Simulation summary

RPBE//rev-vdW-DF2 gives an adlayer of atomic F on Si-terminated TaSi2(10-12) (1.53 nm² cell) (remark: not checked against measurements; the surface itself rearranges; may be far too high, as forms that rebuild the surface were set aside) a mean formation energy per adsorbate (15.7 per nm², against F2(g)) of -3.50 eV and a mean formation energy per adsorbate (19.6 per nm², against F2(g)) of -3.43 eV.

RPBE//rev-vdW-DF2 predicts that atomic O adlayer on Al-terminated Al3Ta(110) (surface cell area 1.4 nm²) (remark: not checked against measurements) has a mean formation energy per adsorbate (0.7 per nm², against O2(g)) of -3.47 eV.

RPBE//rev-vdW-DF2 predicts that the cobalt (0001) surface with adsorbed C2H5 (surface cell area 0.85 nm²) (remark: not checked against measurements) has a mean formation energy per adsorbate (1.2 per nm², against CH4(g) and H2(g)) of 1.99 eV, a mean formation energy per adsorbate (2.4 per nm², against CH4(g) and H2(g)) of 1.95 eV, a mean formation energy per adsorbate (3.5 per nm², against CH4(g) and H2(g)) of 1.99 eV, a mean formation energy per adsorbate (4.7 per nm², against CH4(g) and H2(g)) of 2.05 eV, a mean formation energy per adsorbate (5.9 per nm², against CH4(g) and H2(g)) of 2.25 eV and a mean formation energy per adsorbate (8.2 per nm², against CH4(g) and H2(g)) of 2.64 eV.

RPBE//rev-vdW-DF2 gives an adlayer of SiCl on Ir(111) (1.03 nm² cell) (remark: at best metastable in rev-vdW-DF2) a mean formation energy per adsorbate (10.7 per nm², against SiH4(g), HCl(g) and H2(g)) of -1.29 eV.

r2SCAN+rVV10//rev-vdW-DF2 gives SiF adlayer on the Ni/Si-terminated NiSi(111) surface (surface cell area 1.16 nm²) (remark: not checked against measurements; at best metastable in rev-vdW-DF2; lies above a mixture of thinner and denser layers in rev-vdW-DF2) a mean formation energy per adsorbate (12.1 per nm², against HF(g), SiH4(g) and H2(g)) of -1.29 eV.

rev-vdW-DF2 predicts that atomic fluorine on the Si-terminated (011) face of IrSi (axes b < a < c) (surface cell area 1.57 nm²) (remark: not checked against measurements) has a mean formation energy per adsorbate (0.6 per nm², against F2(g)) of -4.34 eV, a mean formation energy per adsorbate (2.5 per nm², against F2(g)) of -4.33 eV and a mean formation energy per adsorbate (5.1 per nm², against F2(g)) of -4.26 eV.

RPBE//rev-vdW-DF2 gives an adlayer of CH3O on Al-terminated Al3Ti(110) (1.4 nm² cell) (remark: not checked against measurements; the surface itself rearranges; at best metastable in rev-vdW-DF2) a mean formation energy per adsorbate (10.7 per nm², against CH4(g), H2O(g) and H2(g)) of 0.85 eV.

optB88-vdW//rev-vdW-DF2 gives Mo(111) bearing a Cp adlayer (surface cell area 1.55 nm²) (remark: not checked against measurements) a mean formation energy per adsorbate (5.2 per nm², against CH4(g) and H2(g)) of 4.89 eV.

r2SCAN+rVV10//rev-vdW-DF2 predicts that an adlayer of RhCp on Rh(211) (surface cell area 1.07 nm²) (remark: not checked against measurements; at best metastable in rev-vdW-DF2; a forced packing, past saturation; the slab's lower magnetic state isn't used) has a mean formation energy per adsorbate (4.7 per nm², against Rh(s), CH4(g) and H2(g)) of 5.96 eV.

RPBE//rev-vdW-DF2 gives adsorbed layer of Cl atoms on Al/Ru-terminated RuAl(110) (surface cell area 1.01 nm²) (remark: not checked against measurements) a mean formation energy per adsorbate (1.0 per nm², against Cl2(g)) of -1.84 eV, a mean formation energy per adsorbate (3.0 per nm², against Cl2(g)) of -1.82 eV, a mean formation energy per adsorbate (4.9 per nm², against Cl2(g)) of -1.80 eV, a mean formation energy per adsorbate (5.9 per nm², against Cl2(g)) of -1.79 eV, a mean formation energy per adsorbate (7.9 per nm², against Cl2(g)) of -1.72 eV and a mean formation energy per adsorbate (9.9 per nm², against Cl2(g)) of -1.42 eV.

optB88-vdW//rev-vdW-DF2 gives CHC adlayer on the N/Ti-terminated TiN(100) surface (surface cell area 1.07 nm²) (remark: not checked against measurements) a mean formation energy per adsorbate (0.9 per nm², against CH4(g) and H2(g)) of 3.88 eV and a mean formation energy per adsorbate (3.7 per nm², against CH4(g) and H2(g)) of 4.00 eV.

RPBE//rev-vdW-DF2 predicts that a layer of F* adatoms on Si-terminated TiSi(210) (axis convention b < c < a) (surface cell area 0.97 nm²) (remark: not checked against measurements) has a mean formation energy per adsorbate (1.0 per nm², against F2(g)) of -3.93 eV and a mean formation energy per adsorbate (4.1 per nm², against F2(g)) of -3.85 eV.

RPBE//rev-vdW-DF2 predicts that NH adlayer on Si-terminated NbSi2(10-12) (surface cell area 1.53 nm²) (remark: not checked against measurements; the surface itself rearranges) has a mean formation energy per adsorbate (16.3 per nm², against NH3(g) and H2(g)) of 0.16 eV and a mean formation energy per adsorbate (17.6 per nm², against NH3(g) and H2(g)) of 0.30 eV.

optB88-vdW//rev-vdW-DF2 gives the copper (111) surface with adsorbed Al(CH3) (surface cell area 0.9 nm²) (remark: not checked against measurements) a mean formation energy per adsorbate (1.1 per nm², against Al(s), CH4(g) and H2(g)) of -0.22 eV, a mean formation energy per adsorbate (4.4 per nm², against Al(s), CH4(g) and H2(g)) of -0.27 eV, a mean formation energy per adsorbate (6.7 per nm², against Al(s), CH4(g) and H2(g)) of -0.30 eV, a mean formation energy per adsorbate (7.8 per nm², against Al(s), CH4(g) and H2(g)) of -0.25 eV, a mean formation energy per adsorbate (8.9 per nm², against Al(s), CH4(g) and H2(g)) of -0.09 eV and a mean formation energy per adsorbate (10.0 per nm², against Al(s), CH4(g) and H2(g)) of 0.00 eV.

r2SCAN+rVV10//rev-vdW-DF2 gives SiH3 adsorbed on Ni-terminated δ-Ni2Si(100) (axes b < a < c) (surface cell area 1.05 nm²) (remark: not checked against measurements; at best metastable in rev-vdW-DF2) a mean formation energy per adsorbate (6.7 per nm², against SiH4(g) and H2(g)) of -1.07 eV.

RPBE//rev-vdW-DF2 predicts that an adlayer of MoCp on Si-terminated tetragonal MoSi2(112) (1.24 nm² cell) (remark: not checked against measurements) has a mean formation energy per adsorbate (0.8 per nm², against Mo(s), CH4(g) and H2(g)) of 4.55 eV, a mean formation energy per adsorbate (1.6 per nm², against Mo(s), CH4(g) and H2(g)) of 4.67 eV, a mean formation energy per adsorbate (2.4 per nm², against Mo(s), CH4(g) and H2(g)) of 4.90 eV, a mean formation energy per adsorbate (3.2 per nm², against Mo(s), CH4(g) and H2(g)) of 5.07 eV and a mean formation energy per adsorbate (4.0 per nm², against Mo(s), CH4(g) and H2(g)) of 5.82 eV.

r2SCAN+rVV10//rev-vdW-DF2 gives the nickel (111) surface with adsorbed NH2 (surface cell area 0.85 nm²) (remark: not checked against measurements) a mean formation energy per adsorbate (1.2 per nm², against NH3(g) and H2(g)) of -0.50 eV, a mean formation energy per adsorbate (2.4 per nm², against NH3(g) and H2(g)) of -0.53 eV, a mean formation energy per adsorbate (3.5 per nm², against NH3(g) and H2(g)) of -0.49 eV, a mean formation energy per adsorbate (4.7 per nm², against NH3(g) and H2(g)) of -0.49 eV, a mean formation energy per adsorbate (7.1 per nm², against NH3(g) and H2(g)) of -0.47 eV and a mean formation energy per adsorbate (8.3 per nm², against NH3(g) and H2(g)) of -0.48 eV.

optB88-vdW//rev-vdW-DF2 predicts that OH adlayer on Si-terminated Mo5Si3(110) (surface cell area 1.01 nm²) (remark: not checked against measurements) has a mean formation energy per adsorbate (13.9 per nm², against H2O(g) and H2(g)) of -0.87 eV.

RPBE//rev-vdW-DF2 gives NH adlayer on the Co/Si-terminated CoSi(100) surface (surface cell area 1.17 nm²) (remark: not checked against measurements) a mean formation energy per adsorbate (0.9 per nm², against NH3(g) and H2(g)) of 0.37 eV, a mean formation energy per adsorbate (3.4 per nm², against NH3(g) and H2(g)) of 0.49 eV, a mean formation energy per adsorbate (5.1 per nm², against NH3(g) and H2(g)) of 0.54 eV, a mean formation energy per adsorbate (6.8 per nm², against NH3(g) and H2(g)) of 0.59 eV and a mean formation energy per adsorbate (10.2 per nm², against NH3(g) and H2(g)) of 0.73 eV.

optB88-vdW//rev-vdW-DF2 gives adsorbed layer of O atoms on Co/Si-terminated CoSi2(110) (surface cell area 1.21 nm²) (remark: not checked against measurements) a mean formation energy per adsorbate (0.8 per nm², against O2(g)) of -3.82 eV, a mean formation energy per adsorbate (2.5 per nm², against O2(g)) of -3.80 eV and a mean formation energy per adsorbate (4.9 per nm², against O2(g)) of -3.79 eV.

RPBE//rev-vdW-DF2 gives an adlayer of atomic I on Si-terminated HfSi(210) (axes b < c < a) (1.07 nm² cell) (remark: not checked against measurements) a mean formation energy per adsorbate (6.5 per nm², against I2(g)) of -1.07 eV and a mean formation energy per adsorbate (7.5 per nm², against I2(g)) of -0.83 eV.

RPBE//rev-vdW-DF2 predicts that the SiH* adlayer on C49-TiSi2(021) (Si termination, a < c < b) (surface cell area 1.36 nm²) (remark: not checked against measurements) has a mean formation energy per adsorbate (11.8 per nm², against SiH4(g) and H2(g)) of 0.05 eV and a mean formation energy per adsorbate (12.5 per nm², against SiH4(g) and H2(g)) of 0.09 eV.

optB88-vdW//rev-vdW-DF2 gives the platinum (111) surface with adsorbed NH (surface cell area 1.29 nm²) (remark: the surface itself rearranges; at best metastable in rev-vdW-DF2; lies above a mixture of thinner and denser layers in rev-vdW-DF2) a mean formation energy per adsorbate (12.4 per nm², against NH3(g) and H2(g)) of 1.48 eV.

optB88-vdW//rev-vdW-DF2 gives the ruthenium (0001) surface with adsorbed SiH (surface cell area 1.02 nm²) (remark: lies above a mixture of thinner and denser layers in rev-vdW-DF2) a mean formation energy per adsorbate (3.9 per nm², against SiH4(g) and H2(g)) of -1.61 eV.

r2SCAN+rVV10//rev-vdW-DF2 predicts that the tungsten (110) surface with adsorbed SiH3 (surface cell area 1.14 nm²) (remark: lies above a mixture of thinner and denser layers in rev-vdW-DF2) has a mean formation energy per adsorbate (1.8 per nm², against SiH4(g) and H2(g)) of -2.79 eV and a mean formation energy per adsorbate (2.6 per nm², against SiH4(g) and H2(g)) of -2.76 eV.

r2SCAN+rVV10//rev-vdW-DF2 gives C/γ-TiAl(110) (Al-terminated) (surface cell area 1.37 nm²) (remark: not checked against measurements; the surface itself rearranges; at best metastable in rev-vdW-DF2; lies above a mixture of thinner and denser layers in rev-vdW-DF2; the slab's lower magnetic state isn't used) a mean formation energy per adsorbate (8.8 per nm², against CH4(g) and H2(g)) of 1.51 eV.

rev-vdW-DF2 predicts that an acetylacetonate (acac) adlayer on Al/Co-terminated CoAl(110) (0.91 nm² cell, acac: acetylacetonate) (remark: not checked against measurements) has a mean formation energy per adsorbate (1.1 per nm², against CH4(g), H2O(g) and H2(g)) of 3.47 eV.

rev-vdW-DF2 gives an adlayer of NiCp on Si-terminated NiSi2(111) (surface cell area 1.15 nm²) (remark: not checked against measurements) a mean formation energy per adsorbate (0.9 per nm², against Ni(s), CH4(g) and H2(g)) of 4.63 eV, a mean formation energy per adsorbate (1.7 per nm², against Ni(s), CH4(g) and H2(g)) of 4.59 eV, a mean formation energy per adsorbate (2.6 per nm², against Ni(s), CH4(g) and H2(g)) of 4.57 eV, a mean formation energy per adsorbate (3.5 per nm², against Ni(s), CH4(g) and H2(g)) of 4.91 eV and a mean formation energy per adsorbate (5.2 per nm², against Ni(s), CH4(g) and H2(g)) of 5.86 eV.

rev-vdW-DF2 predicts that SiF-covered Si-terminated PtSi(011) (cell axes b < a < c) (surface cell area 1.58 nm²) (remark: not checked against measurements; lies above a mixture of thinner and denser layers in rev-vdW-DF2) has a mean formation energy per adsorbate (5.1 per nm², against HF(g), SiH4(g) and H2(g)) of -1.52 eV.

optB88-vdW//rev-vdW-DF2 predicts that (CH3)3CN adsorbed on Si-terminated tetragonal WSi2(112) (surface cell area 1.24 nm²) (remark: not checked against measurements; the surface itself rearranges; may be far too high, as forms that rebuild the surface were set aside) has a mean formation energy per adsorbate (4.8 per nm², against CH4(g), NH3(g) and H2(g)) of 2.75 eV.

RPBE//rev-vdW-DF2 predicts that (CH3)3CN adlayer on Si-terminated Mo3Si(110) (surface cell area 1.35 nm²) (remark: not checked against measurements; the surface itself rearranges; a forced packing, past saturation; may be far too high, as forms that rebuild the surface were set aside) has a mean formation energy per adsorbate (5.9 per nm², against CH4(g), NH3(g) and H2(g)) of 6.85 eV.

r2SCAN+rVV10//rev-vdW-DF2 gives an adlayer of acac on Al-terminated θ-CuAl2(001) (1.46 nm² cell, acac: acetylacetonate) (remark: not checked against measurements; the surface itself rearranges) a mean formation energy per adsorbate (4.1 per nm², against CH4(g), H2O(g) and H2(g)) of 3.88 eV.